First-principles data

the gas-phase reaction TaHF4 → TaHF3 + F was studied in PBE0-D3(BJ), where its Ta-F internuclear distance to the outgoing ligand in the undissociated reactant equals 1.866 angstrom, its summed Wiberg-Mayer bond order to the departing ligand equals 0.83, its relaxed force constant of the breaking bond equals 464 N/m, its Bader charge of the leaving ligand in the reactant equals -0.67 e and its electronic dissociation energy to unrelaxed fragments equals 641 kJ/mol.